LaAuF6 [Fm-3m] | SevenNet-l3i5 (machine-learned potential) | formation energy: -2.45 eV/atom
Zn2Hg2MgS5 [Imm2] | r2SCAN | formation energy: -0.80 eV/atom
TiW2HfSi4 [Pm] | r²SCAN+SOC | formation energy: -0.38 eV/atom
Mg4SSe2Te [Pmm2] | r2SCAN | formation energy: -1.39 eV/atom
Ga2InB2Sb5 [R3m] | HSE06 | formation energy: 0.21 eV/atom
potassium metagallate (KGaO2) [I-42d] | r2SCAN | formation energy: -2.06 eV/atom
LaCuGaAl2 [Imm2] | MACE-MPA-0 (machine-learned potential) | formation energy: -0.50 eV/atom
AlTiIrTa [F-43m] | r2SCAN (remark: not the ground state) | formation energy: -0.60 eV/atom